First-principles data

Crystal  Space group  System  Functional  Remark  Energy of substitution [eV]
MgHgZnTe3  Cm  Cd substituting for Hg, 1 in 6  WC  doubtful: it includes the strain energy of another functional's geometry  -0.3
tetragonal InPd$_6$Mn  P4/mmm  substitutional Pb on the In site, 1 in 4  SevenNet-l3i5 (machine-learned potential)  -  0.8
trigonal AlTaTi$_2$C$_2$  P$\bar{3}$m1  substitutional P on the C site (next to 3 Ta and 3 Ti), 1 in 16  r2SCAN meta-GGA  doubtful  2.0
Sc4InSnC2  P-6m2  La substituting for Sc (site 1 of 2), 1 in 16  DFT (PBEsol)  -  1.9
monoclinic Ni$_5$Pd$_2$PtSi$_4$  Pm  substitutional As on the Si site (next to 5 Ni, 2 Pd and 2 Pt), 1 in 8  MACE-MPA-0 (machine-learned potential)  doubtful: it relaxed to a cell whose proportions differ from the given one's by over 8%  0.9
monoclinic Sn$_5$CdTe$_6$  C2/m  substitutional Bi on the Sn site (site 1 of 3), 1 in 15  DFT (PBEsol)  doubtful  0.3
Bi$_2$SSeI$_2$  -  substitutional Br on the I site (site 2 of 2) in a sheet, 1 in 12  r²SCAN+D3(BJ)  doubtful: it includes the strain energy of another functional's geometry  -0.3
hexagonal AlGaPd$_2$Mg$_4$  P$\bar{6}$m2  substitutional Au on the Pd site (next to 3 Al and 8 Mg), 1 in 8  vdW-DF3-opt2  doubtful: it includes the strain energy of another functional's geometry  0.3
Zr2Nb3Fe  R-3m  Ru substituting for Fe, 1 in 4  r²SCAN+rVV10  -  -1.5
orthorhombic AlIn$_3$As$_3$Sb  Pmm2  substitutional P on the Sb site, 1 in 4  r2SCAN meta-GGA  -  -0.5
Ru2Co  P-3m1  Fe substituting for Ru, 1 in 18  SevenNet-0 (machine-learned potential)  -  0.1
orthorhombic Ga$_4$BaO$_7$  Pmn2$_1$  substitutional Al on the Ga site (site 1 of 2), 1 in 16  DFT (PBEsol)  -  -2.8
tetragonal Al$_6$Zn$_2$Sr  P4/mmm  substitutional La on the Sr site, 1 in 4  r2SCAN meta-GGA  -  -0.6
orthorhombic copper cadmium germanium sulfide  -  substitutional Bi on the Ge site, 1 in 4  r2SCAN meta-GGA  -  1.6
orthorhombic Ag$_3$Au$_{13}$  Amm2  substitutional Li on the Ag site (next to 2 Ag and 10 Au), 1 in 6  HSE06 hybrid DFT  doubtful: it includes the strain energy of another functional's geometry  -1.1
rhombohedral FeSc$_2$SrO$_6$  R$\bar{3}$  substitutional Ru on the Fe site, 1 in 4  DFT (PBEsol)  doubtful: two programs disagree under PBEsol  1.7
triclinic SnPbSe$_2$  P$\bar{1}$  substitutional P on the Se site (next to 2 Pb and 4 Sn), 1 in 12  MS-B86bl  doubtful: it includes the strain energy of another functional's geometry  1.1
Nb5Si4  P63/mcm  As substituting for Si (8-fold site), 1 in 16  r2SCAN meta-GGA  -  0.5
orthorhombic GaPt$_2$Sc$_2$  Immm  substitutional Si on the Ga site, 1 in 6  DFT (PBEsol)  -  -0.1
hexagonal ZnNb$_4$C$_2$P  P$\bar{6}$m2  substitutional Ga on the Zn site, 1 in 4  r2SCAN meta-GGA  -  -0.7
monoclinic Ca$_3$TeO$_6$ (calcium orthotellurate)  P2$_1$/c  substitutional As on the O site (site 2 of 3), 1 in 24  HSE06 hybrid DFT  -  7.0
GaBNP  -  substitutional Ge on the Ga site in a sheet, 1 in 8  PET-OMat-S+D3(BJ) (machine-learned potential)  -  1.2
tetragonal Nb$_4$N$_3$  -  substitutional Au on the Nb site (5-fold site), 1 in 20  SOGGA  doubtful: it includes the strain energy of another functional's geometry  3.9
trirutile-type nickel tantalate  -  substitutional vanadium on the Ta site, 1 in 8  DFT-LDA  doubtful: it includes the strain energy of another functional's geometry  2.3
orthorhombic RhNb  Pmma  substitutional Hf on the Nb site (site 2 of 2), 1 in 12  r2SCAN meta-GGA  -  -0.5
hexagonal Nb$_2$ZrN$_3$  P$\bar{6}$m2  substitutional O on the N site (site 1 of 3), 1 in 24  OFR2  doubtful: it includes the strain energy of another functional's geometry  -1.0
monazite-type CaSO4  P21/c  Se substituting for S, 1 in 4  HSE06 hybrid DFT  -  3.6
Ti6CSb2  P-62m  Si substituting for C, 1 in 6  PET-MAD-S 1.6 (machine-learned potential)  -  -0.9
hexagonal MgCa$_5$  P$\bar{6}$m2  substitutional Ag on the Mg site, 1 in 4  mBEEF  doubtful: it includes the strain energy of another functional's geometry  -1.1
In2Al  C2/c  Ge substituting for Al, 1 in 8  HSE06 hybrid DFT  doubtful  0.3
orthorhombic AlZn$_4$Au$_3$Sr$_2$  C222  substitutional Ga on the Au site (5-fold site), 1 in 9  N12  doubtful: it includes the strain energy of another functional's geometry  0.3
WVS4  P-3m1  Cr_V, 1 out of 6  DFT-LDA  doubtful: it includes the strain energy of another functional's geometry  0.7